Computed values

Q: What does r2SCAN+rVV10 give for FeTaSe3 [P2_1/m, No. 11]?
A: The largest local moment is 2.70 Bohr magnetons, the saturation magnetisation μ_0M_s is 0.00 T, the magnitude of the spin polarization at the Fermi level is 0.00 % and the FM stabilisation energy against the most favourable competing order is -140 meV per magnetic atom.